Simulation summary

According to transition-state theory on rev-vdW-DF2//r2SCAN+rVV10 (no better than guessing on published processes), the initial uptake of (cyclopentadienyl)tris(dimethylamido)hafnium after the inhibitor 3-hexyne (100 Pa; a full layer wherever it stays) on bare Cu(111) as against amorphous SiO₂ with 4.1 × 10¹⁴ OH/cm² (precursor pressure of 10 Pa) (remark: this method missed its lab check on sticking probabilities; first steps on ideal surfaces, not a film's selectivity; one patch of a glass that a learned potential made; the slab has a lower form; this approach missed its lab check on selectivity; uptake on Cu(111) is rough) has a log10[uptake rate on Cu(111) / uptake rate on SiO₂] at 150 °C of -1.6, a log10[uptake rate on Cu(111) / uptake rate on SiO₂] at 250 °C of -15.8 and a log10[uptake rate on Cu(111) / uptake rate on SiO₂] at 350 °C of -3.1.